DFT results

the aqueous equilibrium [CrF2(H2O)4]⁺ ⇌ [CrF2(OH)(H2O)3] + H⁺
functional: ωB97M-V/SMD//B3LYP-D4 with no outer waters and a literature proton hydration energy
remark: this method missed its lab check; the method's mean absolute error on like measurements is 4.1 log units
acid ionization constant (pK_a) at 25 °C: 3.2
standard Gibbs free energy of reaction at 25 °C: 18.5 kJ/mol